DFT results

Task: estimate the r2SCAN+rVV10 result for Y₃ZnC₃ (space group Pmma).
Answer: interband ε_2 at 0.5 eV 29, interband ε_2 at 0.75 eV 24, interband ε_2 at 1 eV 17, interband ε_2 at 1.25 eV 16, interband ε_2 at 1.5 eV 13 and interband ε_2 at 2 eV 8.9

Task: estimate the r2SCAN+rVV10 result for HfTaTe₄ (space group P2/m).
Answer: worst-axis resistivity scaling figure of merit ρ_0 × λ 231 ×10⁻¹⁶ Ω m²

Task: estimate the r2SCAN result for Au₆In₂Si (space group R3̄m).
Answer: mean atomic volume 19 Å3/atom

Task: estimate the r2SCAN result for La3FeIn3Ge2 (space group P-62m).
Answer: density of states at the Fermi level 0.38 per eV per atom